crystal, symmetry, method, plasma frequency [eV], rms Fermi velocity [×10⁵ m/s], resistivity times mean free path [×10⁻¹⁶ Ω m²], lowest plasma frequency [eV], highest plasma frequency [eV], resistivity times mean free path along best axis [×10⁻¹⁶ Ω m²]
YSc2As, Cmcm, r2SCAN meta-GGA, 1.74, 1.86, 33.6, 0.91, 2.47, 18.1